At the GGA-PBEsol level, a kink in a densely packed, square-faceted step of type A on the (111) facet of Pt [Fm-3m, no. 225] (non-reconstructed (15 13 23) vicinal model, 12.5 Å between kinks, 9.1 Å terraces) (remark: the same calculation in r2SCAN+rVV10 missed its lab check) shows an estimated mean kink–kink distance for noninteracting thermal kinks at T = 25 °C of 200 nm, an estimated mean kink–kink distance for noninteracting thermal kinks at T = 200 °C of 14 nm and an estimated mean kink–kink distance for noninteracting thermal kinks at T = 400 °C of 3.8 nm.